Calculated properties

| formula | symmetry | system | theory | remark | result |
|---|---|---|---|---|---|
| manganese(II) telluride | P63/mmc, hexagonal | +3.6% equibiaxial strain in (0001), other strain components zero | MACE-MPA-0 (machine-learned potential) | - | elastic strain energy 19.86 meV/atom; average in-plane stress (tensile positive) 3.530 GPa |
| Ga1 N4 Y3 | P3m1, trigonal | at 4 GPa | DFT (PBE) | without LO-TO splitting | top zone-centre optical mode 571 cm-1 |
| O5 Ru1 W1 | Amm2, orthorhombic | under biaxial strain of +0.75% in the (100) plane | r2SCAN meta-GGA | doubtful: it includes the strain energy of another functional's geometry | elastic strain energy 0.422 meV/atom |
| wurtzite AlAs | P63mc | - | GLLB-SC | - | hole effective mass (harmonic mean over directions) 0.320 m0 |
| Ga2 In1 P3 | I-4m2, tetragonal | - | DFT (PBEsol) | - | Voigt–Reuss–Hill shear modulus 44.13 GPa; isotropic Young's modulus in the Voigt–Reuss–Hill (VRH) scheme 111.3 GPa; elastic modulus C11 144.2 GPa; elastic modulus C12 29.79 GPa; elastic modulus C13 57.52 GPa |
| Au2 Br1 Cl1 | P4/mmm, tetragonal | - | WC | - | avg. Fermi velocity v_F 2.391 10⁵ m/s |
| Nb1 O5 Ta1 | P2/m, monoclinic | under biaxial strain of +1.5% in the (001) plane | DFT (PBE) | - | mean atomic volume 18.3 A^3/atom |
| SnSi2Ge3 | Cc | -0.75% biaxial strain in the (001) plane | HSE06@PBE | - | calculated lowest direct band-gap energy E_dir 1.269 eV |
| Cl1 O4 P1 Sc4 | C2/m, monoclinic | - | DFT (PBE) | doubtful | hole effective mass (harmonic mean over directions) 0.592 m0 |
| C1 Ge2 Si1 | P-6m2, hexagonal | at 0.5 GPa | r²SCAN+D3(BJ) | - | softest optical mode frequency at q = 0 (negative if unstable) -197.9 cm-1 |
| hcp gold | P63/mmc, hexagonal | - | r2SCAN meta-GGA | - | DOS near E_F (about ±0.2 eV) 0.288 states/eV per atom; avg. Fermi velocity v_F 13.66 10⁵ m/s |
| Rb2PtCl4 | P4/mmm | - | DFT (PBE) | - | calculated band gap E_g 2.01 eV |
| C1 Ge1 Sn2 | P-4m2, tetragonal | at 4 GPa | r2SCAN meta-GGA | - | softest optical mode frequency at q = 0 (negative if unstable) 73.33 cm-1 |
| Mo4 S1 Se7 | P3m1, trigonal | - | DFT-LDA | - | hole effective mass (harmonic mean over directions) 1.042 m0 |
| Cd1 Mn1 S2 | P-3m1, trigonal | - | DFT (PBEsol) | not the ground state | mean atomic volume 18.3 A^3/atom |
| Pd1 Ti2 Zn1 | P4/mmm, tetragonal | under biaxial strain of -1% in the (001) plane | DFT (PBE) | - | DOS near E_F (about ±0.2 eV) 1.121 states/eV per atom; avg. Fermi velocity v_F 2.458 10⁵ m/s; elastic strain energy 1.188 meV/atom; average in-plane stress (tensile positive) -0.810 GPa |